## MnAu4Zn (C2/m, #12)
r2SCAN meta-GGA results
mean atoms-in-molecules (AIM) charge on Mn: 1.05 e
mean atoms-in-molecules (AIM) charge on Au: -0.43 e
mean atoms-in-molecules (AIM) charge on Zn: 0.68 e

## EuAgTiO4 (Pbcm, #57)
r2SCAN meta-GGA results
Ti 3d PDOS per atom integrated over occupied states: 2.0
centroid of the occupied Ti 3d PDOS (E_F = 0): -4.14 eV
O 2p PDOS per atom integrated over occupied states: 4.9
centroid of the occupied O 2p PDOS (E_F = 0): -2.97 eV

## La6SnBi5 (C2/m, #12)
r2SCAN+rVV10 results
La 5d PDOS per atom integrated over occupied states: 2.0
La 4f PDOS per atom integrated over occupied states: 0.1
centroid of the occupied La 4f PDOS (E_F = 0): -0.85 eV
Sn 5s PDOS per atom integrated over occupied states: 1.4
centroid of the occupied Sn 5s PDOS (E_F = 0): -6.23 eV
Sn 5p PDOS per atom integrated over occupied states: 3.0

## LaIrSn5 (P4/mmm, #123)
r2SCAN meta-GGA results
mean atoms-in-molecules (AIM) charge on La: 1.39 e
mean atoms-in-molecules (AIM) charge on Ir: -1.24 e
mean atoms-in-molecules (AIM) charge on Sn: -0.03 e